Computed values

Experiment gives HfH2 (I4/mmm) a formation enthalpy of -133 kJ/mol, or -0.459 eV/atom (298 K). When hafnium dihydride (HfH<sub>2</sub>) (Pnma, no. 62) is calculated with r²SCAN, the formation energy per atom is -0.36 eV/atom.
When Be2 C9 Sc2 Ta6 (R-3m, no. 166) is calculated with r²SCAN, the formation energy per atom is -0.64 eV/atom.
We ran GGA-PBEsol on Cs3As7 (P21/m) and found that its formation energy per atom is -0.33 eV/atom.
When Al1 La3 O6 (Cmc2<sub>1</sub>, no. 36) is calculated with r2SCANh, the formation energy per atom is -3.66 eV/atom.
When half-Heusler HoPtSb is calculated with GGA-PBE, the formation energy per atom is -1.21 eV/atom.
We ran r²SCAN on yttrium borate (YBO<sub>3</sub>) (P2<sub>1</sub>2<sub>1</sub>2<sub>1</sub>, no. 19) and found that its formation energy per atom is -3.34 eV/atom.
Experimentally, NaH2PO4 (P21/c) has a formation enthalpy of -1536.8 kJ/mol (298 K). When sodium dihydrogen phosphate (NaH<sub>2</sub>PO<sub>4</sub>) (Fdd2, no. 43) is calculated with r²SCAN, the formation energy per atom is -1.92 eV/atom.
We ran r²SCAN on F5 Mn1 Rb2 (P4/mmm, no. 123) and found that its formation energy per atom is -3.02 eV/atom.
We ran r²SCAN on Be2 Pt1 (Cmcm, no. 63) and found that its formation energy per atom is -0.59 eV/atom.
We ran r²SCAN on Ba3 O9 Tm4 (R3, no. 146) and found that its formation energy per atom is -3.57 eV/atom.
We ran GGA-PBE on Be2 F5 O2 P1 (P1, no. 1) and found that its formation energy per atom is -2.83 eV/atom.
When Cu2 Ni3 Sb3 Sr1 (Cmcm, no. 63) is calculated with r²SCAN, the formation energy per atom is -0.29 eV/atom.
Experiment gives AlAs (F-43m) a formation enthalpy of -116.3 kJ/mol (zincblende, 300 K). We ran r²SCAN on zinc-blende aluminum arsenide and found that its formation energy per atom is -0.63 eV/atom.
We ran r2SCAN+U on Ba2NiThO6 (Fm-3m) and found that its formation energy per atom is -2.73 eV/atom.
We ran r²SCAN on Cl3 H4 N1 Ni1 (P6<sub>3</sub>, no. 173) and found that its formation energy per atom is -0.80 eV/atom.
We ran r²SCAN on Au1 Li3 Se2 (P4<sub>2</sub>/mcm, no. 132) and found that its formation energy per atom is -1.07 eV/atom.
When Ca1 Cr2 Se4 (Imma, no. 74) is calculated with r²SCAN, the formation energy per atom is -1.21 eV/atom.
We ran r²SCAN on Cs3 H5 O8 Si2 (Cm, no. 8) and found that its formation energy per atom is -1.97 eV/atom.
We ran GGA-PBEsol on Ge2 La2 Sn1 (P4/mbm, no. 127) and found that its formation energy per atom is -0.84 eV/atom.
We ran r2SCAN+rVV10 on half-Heusler LuPdBi (F-43m, no. 216) and found that its formation energy per atom is -0.96 eV/atom.
We ran r²SCAN on Gd2Co3Ga (R-3m) and found that its formation energy per atom is -0.12 eV/atom.
We ran r2SCAN+U+rVV10 on K2MnCl4 (Fd-3m) and found that its formation energy per atom is -1.93 eV/atom.
We ran r²SCAN on B6 O23 Si7 (P1, no. 1) and found that its formation energy per atom is -2.79 eV/atom.
We ran r2SCAN+rVV10 on Au1 Bi1 I2 O1 (Cmme, no. 67) and found that its formation energy per atom is -0.66 eV/atom.